Computed values

r²SCAN on HSE06 geometries run on bixbyite In2O3 (Ia-3), interstitial O, charge +1, spin 1/2, about C1 symmetry, nucleus: In with 6 O at 2.16 to 2.23 Å, 4.69 Å from the atom with the most spin finished: quadrupolar coupling constant CQ of ¹¹⁵In = 140 MHz, net unpaired spin inside the atomic Voronoi polyhedron = 0.000 electrons
DFT-HSE06 run on ZnGaInO4 (#10), interstitial O, Ga and Zn ordered in rows, charge +1, spin 1/2, about Cs symmetry, nucleus: In with 6 O at 2.16 to 2.24 Å, 4.64 Å from the atom with the most spin (remark: the state is in doubt) finished: quadrupolar coupling constant CQ of ¹¹⁵In = 189 MHz, EFG asymmetry parameter η = 0.54, net unpaired spin inside the atomic Voronoi polyhedron = -0.001 electrons